Calculated properties

According to r2SCAN + harmonic transition-state theory, a threefold-coordinated Si atom with one dangling bond and three Si neighbours, near the interface between Al2O3 and Si(001) (0.5 Å into the Si from interface 2, the lower (001) face of Si against Al2O3, total charge +1, reaction: Si-H → bare Si + H in a nearby bond) (remark: one path at one site in one model; only H's modes are counted; no tunnelling; the same calculation in HSE06 missed its lab check) has a kinetic isotope effect on the reverse rate constant, k_H/k_D, at 125 °C of 1.9 and a kinetic isotope effect on the reverse rate constant, k_H/k_D, at 400 °C of 1.6.

According to PBEsol on HSE06 geometries, the (Al_Zn–Cu_Zn) defect complex in wurtzite zinc oxide (charge +1, spin 1/2, about Cs symmetry) has a summed spin population Σρ(Al) of 0.00 electrons, a summed spin population Σρ(Cu) of 0.58 electrons, a summed spin population Σρ(O) of 0.37 electrons and a summed spin population Σρ(Zn) of 0.05 electrons.

According to HISS + one-dimensional multiphonon theory with HSE06 coupling, interstitial H next to interstitial O in monoclinic HfO2 (space group P21/c) (net spin 1 μB at charge +2 and 0 μB at charge +1, in a metastable form at charge +1) (remark: the pair isn't bound at some charges; one vibration describes it poorly; one charge is only metastable; the host also self-traps holes; from an extrapolated curve; such values missed their lab check badly, and real capture can be far faster) has a σ_p(T = 300 K) for direct multiphonon capture of a hole at a defect of charge +1 of 1.5e-17 cm².

According to rev-vdW-DF2, the reaction Ti(C6H6)* → Ti(cyclo[CCHCHCHCHCH])* + H* on Si/Ti-terminated Ti5Si3(0001) (remark: this method puts whole depositions too far uphill; the program warned about an electronic state) has an energy of reaction with all species adsorbed separately of -0.80 eV.

At the r2SCAN with semicore states level, an In atom (bonded to 5 O at 2.07 to 2.17 Å) in amorphous In-Zn oxide (In:Zn = 1:2) (defect-free, quenched sample 3) (remark: such values missed their lab check, which had only other elements; a learned potential made the glass) shows a ¹¹⁵In NMR quadrupolar coupling parameter C_Q of 144 MHz.

At the RPBE level, H diffusion along the Σ = 5 symmetrical [001] tilt boundary on the (310) plane in body-centred cubic W (remark: the same calculation in r2SCAN missed its lab check) shows an energy barrier for interstitial hydrogen migration parallel to [001] of 0.35 eV and an energy barrier for interstitial hydrogen migration parallel to [1-30] of 0.61 eV.

According to HSE06 on r2SCAN geometries, a Zn atom (bonded to 4 O; 3.67 Å from the defect) at an O vacancy (charge +2; the missing O was bonded to 1 Ga and 3 Zn; nearest metals Zn at 2.2 Å, Ga at 2.3 Å, Zn at 2.5 Å, Zn at 2.6 Å and Ga at 3.1 Å) in amorphous indium gallium zinc oxide with an atomic ratio of In:Ga:Zn = 1:3:6 (remark: such values missed their lab check; a learned potential made the glass; includes a lasting rearrangement of the glass) has an electric quadrupole interaction constant C_Q(⁶⁷Zn) of 21.4 MHz.

At the r2SCAN+rVV10 on rev-vdW-DF2 geometries level, an ordered monolayer of the phosphonic acid C10H6F17O3P (R-PO(OH)2 → RPO3H* + H*, R = 1H,1H,2H,2H-perfluorodecyl, H* on a surface anion) on bare rutile TiO2(110) (2.61 molecules per nm², 1 per cell) (remark: this kind of calculation missed its lab check; sensitive to the slab's thickness; such changes were mostly too negative) shows a work function shift relative to the uncoated surface, from the vacuum potential step in the absence of band bending of 0.27 eV.

At the DD-r2SCAN + one-dimensional multiphonon theory with HSE06 coupling level, the Cu_Y defect in cubic yttrium oxide (space group Ia-3) (on the Y site with 6 O neighbours at a mean 2.28 Å, net spin 2 μB at charge +2 and 1 μB at charge +1) (remark: the same atoms are lower as another defect; the host also self-traps holes; such values missed their lab check badly, and real capture can be far faster) shows a σ_p(T = 300 K) for direct multiphonon capture of a hole at a defect of charge +1 of 5.3e-19 cm².

At the r2SCAN+rVV10 level, the reaction Ga(CH3)3(g) → Ga(CH3)2* + CH3* (dissociative adsorption; Ga(CH3)2 goes to the As atom and CH3 to the In atom) at two bonded surface atoms (bare In and bare As) on clean GaAs(110) (1.35 nm² cell) (remark: not checked against measurements; the adsorbed state is at another site) shows an adsorption energy of the reactant before it reacts (negative values mean binding) of -0.97 eV.

According to HSE06-D3(BJ)//r2SCAN+rVV10 with a CCSD(T) cluster correction, the etch step (*O)2Si(OH)2 + H2O(g) + H2O(g) → (*O)Si(OH)3 + *OH + H2O(g) (H2O breaking the Si-O back bond, with a second H2O as the proton's relay; once the site has reacted with 1 H2O) on α-quartz SiO2(10-10) at 7.6 vicinal silanol groups/nm² (1.31 nm² cell) (remark: not checked against measurements; a better way to the gas may need less) has an energy required to desorb the volatile reaction product of 0.41 eV.

According to RPBE ΔSCF on r2SCAN+rVV10 geometries, a W atom (in Cl3OW; bonded to O and 3 Cl, and to 2 Mo of the surface) of reacted WOCl4 (split into Cl3OW (on Mo) and Cl (on Mo)) on bare Mo(110) (coverage 0.89 per nm²) (remark: its lab check passed, but had no case like this; its calibration, in a metal, may not carry over; other products may be lower; less sure for a transition metal in a compound) has a W 4f7/2 BE (vs. E_F, one-point calibration to experiment) of 31.99 eV.

At the GGA-PBEsol level, a single W adatom on Al(111) with Pd in a quarter of its top layer (remark: not checked against measurements; a lower site may have been missed; the adatom is metastable, as it's lower once it enters or rearranges the surface; it may sink or react before it hops; the adatom is partly embedded, or the surface buckles under it; functionals disagree on its spin; the added element's arrangement is assumed) shows a lowest-barrier direction's hop activation energy of 1.747 eV and a surface exchange barrier of 0.000 eV.

At the r2SCAN on HSE06 geometries level, the Ir_Al defect in α-alumina (charge -1, spin 1/2, about C1 symmetry, nucleus: O with 4 Al at 1.85 to 2.01 Å, 4.75 Å from the atom with the most spin) (remark: in a test radical the isotropic part was over 25% off the all-electron value) shows an isotropic ¹⁷O HFCC of -6.98 MHz and an anisotropic ¹⁷O hyperfine coupling constant b (A∥ = a + 2b) of -1.14 MHz.

According to RPBE on r2SCAN geometries, dissolved Hf in Os (space group P63/mmc) (remark: the same calculation in r2SCAN missed its lab check on differences between solutes) has an equilibrium activation enthalpy of vacancy-assisted diffusion, with its most stable site as the zero of energy of 5.63 eV.

According to LAK ΔSCF on r2SCAN geometries, a Ga atom (with a share of the trapped electrons; neighbours O at 1.79, 1.91 and 2.03 Å; nearest metal Ga at 2.43 Å; 1.8 Å from the defect) at an O vacancy (charge 0; the missing O was bonded to 1 In and 2 Ga; nearest metals Ga at 1.3 Å, Ga at 1.8 Å, In at 2.4 Å, Ga at 3.3 Å and Ga at 3.6 Å) in In-Ga-O in the amorphous phase (In:Ga at. ratio 1:5) (remark: not checked against measurements; a learned potential made the glass) has a Ga 2p core-level binding energy shift relative to the Ga average in the defect-free film of -1.09 eV.

At the r²SCAN level, an O atom (bonded to 2 In and 1 Zn; 3.04 Å from the defect) at interstitial H (charge -1; as a hydroxyl; nearest metals Zn at 2.4 Å, Zn at 2.5 Å, In at 2.7 Å, In at 3.0 Å and Zn at 3.1 Å) in amorphous indium gallium zinc oxide with an atomic ratio of In:Ga:Zn = 5:1:3 (remark: such values missed their lab check; a learned potential made the glass; it may ionize in a larger cell; metals trap two of the electrons, and in HSE06 such forms are almost never as stable as charge +1) shows a nuclear quadrupole coupling constant C_Q of ¹⁷O of 4.06 MHz and an electric field gradient asymmetry parameter of 0.33.

According to r2SCAN+rVV10, SiH2I2 on unpassivated, bare Ti(0001) (coverage 0.84 per nm², reacted: split into SiH (on Ti), H (on Ti) and 2 × I (on Ti), 1 Si-H and 2 I-Si bonds opened) (remark: the slab's magnetism is unchecked; the slab's magnetism is probably much exaggerated; some Bader basins are ill defined) has an adsorbate Bader charge (all original atoms) of -3.20 e.

At the PBEsol on r2SCAN geometries level, Co on N's site in W2N (space group I41/amd) (remark: not checked against measurements; the host's order may not be its lowest) shows an E_sol(Co) vs. bulk Co and N2 of 4.08 eV.

At the HSE level, Zn substituting for B in c-BN (charge 0, spin 1/2, about C3v symmetry, nucleus: N with 3 B at 1.53 Å and 1 Zn at 1.86 Å, with the most spin) shows a ¹⁴N principal hyperfine coupling constant (smallest in magnitude) of -5.39 MHz, a ¹⁴N A-tensor eigenvalue of intermediate magnitude of -5.39 MHz, a principal ¹⁴N hyperfine coupling constant of largest magnitude of 63.6 MHz and a core spin-polarisation contribution to the ¹⁴N Fermi contact term of -23.2 MHz.

At the DD-r2SCAN level, the (Be_Al–V_Al) defect complex in wurtzite aluminum nitride (in its lowest form at each charge) (remark: the spin is unsure; the pair may not be bound; not checked against measurements) shows a V_rel (q = -2, E_F = VBM) of 1.3 Å^3, a charge-state -2 relaxation volume, Fermi level pinned to the conduction band edge of -12.8 Å^3, a rate of change of the formation energy with equibiaxial tensile strain in (001), charge -2, Fermi level at the top of the valence band of -244 meV/%, a strain derivative of the defect formation energy for uniaxial stress along [100] (tensile strain positive), charge state -2, E_F at the VBM, minimum over defect orientations of -105 meV/% and an upper limit over orientations of the formation energy vs. tensile strain slope, uniaxial stress along [100], charge -2, Fermi energy at the valence band edge of -78 meV/%.

At the r2SCAN+rVV10 level, polar o-Hf0.5Zr0.5O2 with 6.25% of the cations replaced by Lu and 1.56% of the O sites left vacant as compensation ((001) film at -2% biaxial strain, one quasi-random Hf15Zr15Lu2O63 cell, lowest unconstrained path found for polarization reversal in 32 formula units) shows a volume per cation at the transition state of 32.99 Å^3 and a calculated band gap (at the transition state) of 3.99 eV.

According to r²SCAN, a Zn atom (bonded to 4 O; 3.26 Å from the defect) at an O vacancy with one H 4.1 Å away (charge -1; as H on metal; the missing O was bonded to 2 In and 2 Zn; the metals nearest to the vacant site are Zn at 1.6 Å, In at 1.8 Å, In at 2.5 Å, In at 3.1 Å and Zn at 3.3 Å) in In-Zn-O in the amorphous phase (In:Zn at. ratio 1:1) (remark: not checked against measurements; a learned potential made the glass; metals trap two of the electrons, and in HSE06 such forms are almost never as stable as charge +1; without the cell's charged background, about 0.2 eV higher per unit of positive charge; with the core hole its sign may differ) has an initial-state chemical shift of the Zn 1s binding energy from its mean in the defect-free film of -0.42 eV and a defect-induced initial-state shift in the Zn 1s binding energy of the same atom of -0.01 eV.

According to r²SCAN, Ta at a Sc site of the [1-10] Σ3 (112) symmetric tilt grain boundary in ordered L1_2 Al3Sc (substituting on the most compressed Sc site, one solute atom per 1.64 nm²) (remark: not checked against measurements) has a bulk-to-segregation-site energy difference for the solute, substitutional in bulk Al3Sc as reference (negative = exothermic segregation) of -0.69 eV.

At the RPBE//rev-vdW-DF2 level, the reaction Ti(N(CH3)2)3(Cp)* → Ti(CH3NCH2)(N(CH3)2)2(Cp)* + H* on Si-terminated C54-TiSi2(111) precovered with 4.4 I per nm² (1.82 nm² cell) (remark: the reactant is unbound in this method, so this means little) shows a forward activation barrier from the adsorbed reactant of 1.29 eV.

According to transition-state theory with Eckart tunneling on PBE0-D3(BJ)//ωB97X-D3(BJ), the gas-phase insertion reaction of SiHCl with SiHCl3 giving SiH2ClSiCl3 (remark: the same calculation in ωB97M-V missed its lab check on rates; may be far slower at low pressure) has a log10 k at 100 °C (high-pressure limit, k in cm³ molecule⁻¹ s⁻¹) of -12.7, a log10 k at 200 °C (high-pressure limit, k in cm³ molecule⁻¹ s⁻¹) of -13.1, a log10 k at 300 °C (high-pressure limit, k in cm³ molecule⁻¹ s⁻¹) of -13.3 and a log10 k at 400 °C (high-pressure limit, k in cm³ molecule⁻¹ s⁻¹) of -13.4.

At the RPBE on rescaled PBEsol geometries level, the open step along [11-2] on the N-ended (111) surface of TiN (space group Fm-3m) (unreconstructed, one layer high, from the vicinal (7 11 9) surface with terraces 13.4 Å wide, second lowest-energy edge termination in PBEsol at midway chemical potentials, whose least coordinated atom is N with 2 neighbours, stoichiometric) (remark: the same calculation in r2SCAN+rVV10 missed its lab check; a single point with large forces left, so relaxing it would change the energy; may include a rearrangement that the flat terrace's cell can't make; the unreconstructed terrace may be unstable against steps) shows an energy to form one repeat length of step edge of 782 meV and a step line energy of 149.2 meV/Å.

According to r2SCAN+rVV10, Cl adatom (on S face) on free-standing Janus 2H-MoSSe monolayer (remark: such values missed their lab check) has an E(+/0) - E_VBM of 0.43 eV, an E_CBM - E(+/0) of 1.24 eV, a Fermi-level position of the +1/0 charge-state transition, with the vacuum level as zero of -5.45 eV, an E(0/-) - E_VBM of 1.24 eV, an E_CBM - E(0/-) of 0.42 eV and a Fermi-level position of the 0/-1 charge-state transition, with the vacuum level as zero of -4.64 eV.

At the HSE level, Mg on Si's site next to Si on N's site in β-Si3N4 (space group P63/m) (on the N site with 3 Si neighbours at a mean 1.74 Å, net spin 0 μB at charge -1 and 1 μB at charge -2, in a metastable form at charge -1) shows an E(-/2-) - E_VBM of 3.90 eV and an E_CBM - E(-/2-) of 1.87 eV.

At the HSE06-D3(BJ)//r2SCAN+rVV10 level, the etch step H(g) → H (on the site's neighbour Ge), with the surface's Ge-Ge parted (the first reaction of H• near the Ge-Ge back bond of (*Ge)2GeH2; once the site has reacted with 1 H2) on H-Ge(100) surface (2×1, 1 H on each dimer atom) (1.28 nm² cell) (remark: its k-points omit Γ, so the gap may be too wide) shows a calculated HOMO–LUMO gap of the thin slab before the step, including surface states of 1.85 eV, a vacuum-aligned HOMO level of the starting slab of -5.12 eV, a vacuum-referenced lowest unoccupied eigenvalue of the slab prior to the step of -3.27 eV and a calculated band gap of the thin slab with adsorbed products, including surface states of 0.90 eV.

According to r²SCAN, an O vacancy with added N near the interface of amorphous HfO2 on amorphous SiO2 (2.0 Å into the amorphous HfO2 from interface 1) (remark: one site in one model; the glass itself may hold the carrier; the passivant doesn't stay bonded at the defect; a nearby site is lower; a lower state of another sort isn't counted; includes a wider rearrangement of the stack; the same calculation in HSE06 missed its lab check) has a thermodynamic charge-state transition energy (+4/+3) measured from the valence band top of amorphous HfO2 of 0.54 eV.

At the HSE06 ΔSCF on r2SCAN geometries level, an O atom (of a hydroxyl; neighbours Ga at 1.93 Å (which has 4 O), Ga at 2.17 Å (5 O); H at 0.971 Å; 0.97 Å from the defect) at interstitial H (charge +1; as a hydroxyl; nearest metals Ga at 2.4 Å, Ga at 2.7 Å, Ga at 2.7 Å, Ga at 3.4 Å and In at 3.5 Å) in amorphous indium gallium zinc oxide with an atomic ratio of In:Ga:Zn = 2:3:1 (remark: a learned potential made the glass; without the cell's charged background, about 0.2 eV higher per unit of positive charge) shows an O 1s core-level binding energy shift relative to the O average in the defect-free film of 2.18 eV.